optB88-vdW//r2SCAN+rVV10 gives the reaction O-H* + MoCl5 → O-MoCl4* + HCl at a full inhibitor layer of (3-aminopropyl)triethoxysilane (bound by APTES + H* → SiC7H18NO2* + C2H6O; 1.4 per nm²), less one molecule per cell, on amorphous SiO2 with 4.1 OH/nm² (1.45 nm² supercell) (remark: not checked against measurements; one patch of a glass that a learned potential made; the slab has a lower form) a ΔE_rxn (separated reactants → adsorbed products) of -0.80 eV.

rev-vdW-DF2 gives BH3* → BH2* + H* on Mo(110) precovered with 10.7 O/nm² (surface cell area 1.12 nm²) (remark: not checked against measurements; the layer rearranges into a higher form than its reference, and a lower one may exist; the layer rearranges into a lower form than its reference; the layer has a lower arrangement that the search missed) a surface reaction energy ΔE, each adsorbate in its own cell of -0.34 eV.

HSE06-D3(BJ)//r2SCAN+rVV10 gives the reaction N-H* + HfCl4 → N-HfCl3* + HCl at a full inhibitor layer of benzotriazole (bound by benzotriazole + NH2* → C6H4N3* + NH3; 3.4 per nm²) on a-Si3N4 with 4.3 NH2/nm² and 4.3 NH/nm² (1.16 nm² supercell) (remark: not checked against measurements; its edge-sharing tetrahedra may be unusually reactive; one patch of a glass that a learned potential made; the slab has a lower form) a reaction energy including product desorption, relative to the separated reactants of 0.37 eV.

RPBE//rev-vdW-DF2 gives the SiCl2I* → SiCl2* + I* step on the Si-terminated PtSi(011) slab (axes b < a < c) (remark: not checked against measurements) a surface reaction energy ΔE, each adsorbate in its own cell of -0.25 eV.

rev-vdW-DF2 gives the reaction Al(C2H5)(acac)* → Al(acac)* + C2H5* on Al/Rh-terminated RhAl(110) (acac: acetylacetonate) (remark: this method puts whole depositions too far uphill) a surface reaction energy ΔE, each adsorbate in its own cell of 0.31 eV.

RPBE//rev-vdW-DF2 gives the elementary step CH3C(C)NCHC* + O* → CH2C(C)NCHC* + OH* on Ni(111) (remark: not checked against measurements) a surface reaction energy ΔE, each adsorbate in its own cell of 1.28 eV.

RPBE//rev-vdW-DF2 predicts that the reaction CoCp2* + H* → Co(Cp)* + CpH* on Al/Co-terminated CoAl(110) (remark: this method puts whole depositions too far uphill; the program warned about an electronic state; may include the slab's own magnetism) has a surface reaction energy ΔE, each adsorbate in its own cell of -1.30 eV.

optB88-vdW//rev-vdW-DF2 predicts that the elementary step CH2C(O)CHC(CH2)O* + O* → CH2C(O)CHC(CH)O* + OH* on Ru(0001) (remark: not checked against measurements) has a surface reaction energy ΔE, each adsorbate in its own cell of 1.26 eV.

optB88-vdW//rev-vdW-DF2 gives CH3CH2CH2CH2* → CH3CH2CH2CH* + H* on Co(0001) (remark: not checked against measurements) a surface reaction energy ΔE, each adsorbate in its own cell of -0.10 eV.

RPBE//rev-vdW-DF2 predicts that the decomposition of chemisorbed or physisorbed AlCl4 to surface-bound AlCl3 and Cl on Al/Ni-terminated NiAl(110) (remark: this method puts whole depositions too far uphill) has a surface reaction energy ΔE, each adsorbate in its own cell of -0.15 eV.

RPBE//rev-vdW-DF2 predicts that the surface reaction cyclo[CH2CH2CH2CH2CH2CH2](ads) → cyclo[CH2CH2CH2CH2CH2CH](ads) + H(ads) on W(110) (remark: not checked against measurements) has a surface reaction energy ΔE, each adsorbate in its own cell of -0.21 eV.

optB88-vdW//r2SCAN+rVV10 predicts that the reaction O-H* + Ru(EtCp)2 → O-Ru(EtCp)* + EtCpH (Ru(EtCp)2 = bis(ethylcyclopentadienyl)ruthenium) at a full inhibitor layer of acetic acid (bound by AcOH + OH* → C2H3O2* + H2O; 5.7 per nm²), less one molecule per cell, on wurtzite CoO(0001) with 5.7 bridging OH per nm² (a model of cobalt's native oxide) (1.40 nm² cell) (remark: not checked against measurements; this method nearly closes the oxide's gap) has a ΔE_rxn (separated reactants → adsorbed products) of 0.55 eV and a reaction energy including product desorption, relative to the separated reactants of 1.23 eV.

ωB97M-V//r2SCAN+rVV10 gives the reaction O-H* + Hf(OiPr)4 → O-Hf(OiPr)3* + iPrOH (Hf(OiPr)4 = tetraisopropoxohafnium) on amorphous TiO2 with 4.1 OH/nm² (1.46 nm² supercell) (remark: not checked against measurements; includes a surface proton's move; one patch of a glass that a learned potential made; the path is probably at a poor site) a ΔE_rxn (separated reactants → adsorbed products) of -2.47 eV, a reaction energy including product desorption, relative to the separated reactants of -1.49 eV, an annealed-surface reaction energy, separated reactants to separated products of -2.01 eV and a ΔE_des (gaseous product) of 0.98 eV.

PBE0-D3(BJ) on r2SCAN+rVV10 geometries gives the reaction Si-N + H2 → Si-H + H-N of one molecule with one Si-N bond in amorphous Si28B24N54C8H10 cell representing SiBCN with 8 at.% H (for one 1.74 Å Si–N linkage taken as typical, its attacked Si having 4 bonds to N and its outgoing N having 1 to B and 2 to Si, at 116° and 121° to the linkage) (remark: the same calculation in r2SCAN+rVV10 missed its lab check on reaction energies; the glass is a bond-switching model; other bonds change too; this glass's gap and easiest reactions may be those of defects; the attacked bond doesn't fully break) an E(product) − E(empty glass) − E(free molecule) of 1.25 eV.

r2SCAN+rVV10 gives the reaction Si-H* + TiBr4 → Si-TiBr3* + HBr on Si(100)-(2×1) with H-Si-Si-H surface dimers (one H per dimer atom) (1.18 nm² supercell) (remark: not checked against measurements) a ΔE_rxn (separated reactants → adsorbed products) of 0.95 eV, a reaction energy including product desorption, relative to the separated reactants of 1.15 eV and a ΔE_des (gaseous product) of 0.20 eV.

RPBE//rev-vdW-DF2 predicts that the reaction Ru(Me-amd)2* + H* → Ru(Me-amd)* + HMe-amd* on Ru/Si-terminated CsCl-type RuSi(110) (HMe-amd: N,N'-dimethylacetamidine, Me-amd: N,N'-dimethylacetamidinate) (remark: this method puts whole depositions too far uphill) has a surface reaction energy ΔE, each adsorbate in its own cell of 0.02 eV.

HSE06-D3(BJ)//r2SCAN+rVV10 predicts that the reaction Hf(NMe2)4 → HfC6H18N3* + C2H6N(H)* (in which the surface's O-H bond parts, with what it took from the surface in brackets; Hf(NMe2)4 = tetrakis(dimethylamido)hafnium) on hydroxylated (-111) surface of monoclinic HfO2 with terminal and bridging OH coverages of 2.3 and 2.3 nm⁻², respectively (1.31 nm² supercell) (remark: not checked against measurements) has a reaction energy with the products still adsorbed and the surface annealed, referenced to the separated reactants of -5.10 eV.

r2SCAN+rVV10 predicts that the reaction Si(nPr)(OMe)3 → Si(nPr)(OMe)2* + OMe* (Si(nPr)(OMe)3 = trimethoxy(propyl)silane) on bare TiN(100) (1.16 nm² cell) (remark: not checked against measurements) has a ΔE_rxn (separated reactants → adsorbed products) of -1.97 eV.

r2SCAN+rVV10 gives the reaction CH(CH3)2* → H* + C3H6(g) (β-hydride elimination; the group's β H atom goes to a surface Ge atom that is two bonds from its site) at the two atoms of one dimer (Ge-CH(CH3)2 and Ge-H) on otherwise clean Si(001)-2×1, with its top layer of Ge (2.36 nm² supercell) (remark: not checked against measurements; a state with two lone dangling bonds may have a lower, spin-polarized form) a reaction energy to the separated products of 1.90 eV, a reaction energy (to the adsorbed products, before desorption) of 1.05 eV and an energy of desorption of the volatile reaction product of 0.85 eV.

r2SCAN+rVV10 predicts that the reaction Si-CH3 + H2S → Si-SH + CH4 of one molecule with one Si-CH3 bond in low-k organosilicate glass (SiCOH) with a 2:3 CH3:Si ratio (Si27C18O45H54 supercell) (attack at the Si of one SiO3C1 unit, 1.84 Å bond taken as typical, leaving C attached to 3 H and 1 Si at 111°, 111° and 111° to this bond) (remark: this method missed its lab check on reaction energies; the glass is a bond-switching model) has a reaction energy (relative to the gas-phase molecule and pristine glass, by-product in the gas phase, negative if exothermic) of -0.66 eV.

PBE0-D3(BJ) on r2SCAN+rVV10 geometries predicts that the reaction P-O + NH3 → P-NH2 + H-O of one molecule with one P-O bond in Si28B6P4O75 model of BPSG with three B and two P for every 14 Si (at one 1.58 Å bond picked for a low transition state and for a low product, with the attacked P bonded to 4 O, and the leaving O to 1 P and 1 Si at an angle of 122° to the bond) (remark: the same calculation in r2SCAN+rVV10 missed its lab check on reaction energies; the glass is a bond-switching model; other bonds change too) has an E(product) − E(empty glass) − E(free molecule) of -0.66 eV.

rev-vdW-DF2 predicts that CHOH* → CH* + OH* on Si-terminated Mo5Si3(110) (remark: not checked against measurements) has a surface reaction energy ΔE, each adsorbate in its own cell of -1.46 eV.

r2SCAN+rVV10//rev-vdW-DF2 predicts that the reaction HCN* → CN* + H* on Co/Si-terminated CoSi(100) (remark: not checked against measurements; the slab's lower magnetic state isn't used) has a surface reaction energy ΔE, each adsorbate in its own cell of 0.09 eV.

rev-vdW-DF2 on r2SCAN+rVV10 geometries predicts that the reaction Ge-O + H2 → Ge-H + H-O of one molecule with one Ge-O bond in non-crystalline GeO2 (one bond chosen as representative, 1.75 Å long, coordination 4 O at the attacked Ge and 2 Ge at the leaving O, angle at that O 132°) (remark: the same calculation in r2SCAN+rVV10 missed its lab check on reaction energies; a learned potential made the glass; reducing the cations instead may be far more favourable) has an E(product) − E(empty glass) − E(free molecule) of 0.45 eV.

ωB97M-V//r2SCAN+rVV10 gives the reaction H* + H* → H2(g) (recombinative desorption) at two neighbouring top atoms (B-H and Ga-H) on H-covered GaN(0001) (H on three top atoms in four, 1.05 nm² cell) (remark: not checked against measurements) a ΔE_rxn (separated products) of 1.81 eV, a reaction energy with products still adsorbed of 1.67 eV and a desorption energy of the volatile product of 0.14 eV.

r2SCAN+rVV10//rev-vdW-DF2 predicts that the transfer of one chlorine atom from adsorbed MoO(NH)Cl2 to the Mo/N-terminated β-Mo2N(001) surface to leave adsorbed MoO(NH)Cl (remark: this method puts whole depositions too far uphill) has a surface reaction energy ΔE, each adsorbate in its own cell of 0.37 eV.

rev-vdW-DF2 on r2SCAN+rVV10 geometries gives the reaction Si-C + NH3 → Si-NH2 + H-C of one molecule with one Si-C bond in amorphous SiC:H dielectric whose H atomic fraction is 42% (represented by Si40C44H60) (lowest of all such bonds tested) (remark: the same calculation in r2SCAN+rVV10 missed its lab check on reaction energies; the glass is a bond-switching model) an E(product) − E(empty glass) − E(free molecule) of -0.97 eV.

r2SCAN+rVV10//rev-vdW-DF2 gives the reaction CH3OH* → CH3* + OH* on Al-terminated γ-TiAl(110) (remark: not checked against measurements; the slab's lower magnetic state isn't used) a surface reaction energy ΔE, each adsorbate in its own cell of -1.14 eV.

rev-vdW-DF2//r2SCAN+rVV10 predicts that the reaction O-H* + MoCl5 → O-MoCl4* + HCl at a full inhibitor layer of benzotriazole (bound by benzotriazole + OH* → C6H4N3* + H2O; 3.6 per nm²), less one molecule per cell, on amorphous Al2O3 with 7.2 OH/nm² (1.11 nm² supercell) (remark: not checked against measurements; one patch of a glass that a learned potential made; the slab has a lower form) has a reaction energy including product desorption, relative to the separated reactants of -0.96 eV.

RPBE//rev-vdW-DF2 gives the reaction CH3CHC* → CH2CHC* + H* on Si-terminated NiSi2(111) (remark: not checked against measurements) a surface reaction energy ΔE, each adsorbate in its own cell of 0.13 eV.

rev-vdW-DF2 predicts that the reaction AlCpI2* → AlI2* + (Cp)* on Al-terminated θ-CuAl2(001) (remark: this method puts whole depositions too far uphill; an adsorbate has partly split) has a surface reaction energy ΔE, each adsorbate in its own cell of -0.05 eV.

rev-vdW-DF2 gives Al(C2H5)(CH3)* → Al(CH3)* + C2H5* on Al-terminated Al3Ta(110) (remark: this method puts whole depositions too far uphill) a surface reaction energy ΔE, each adsorbate in its own cell of 0.24 eV.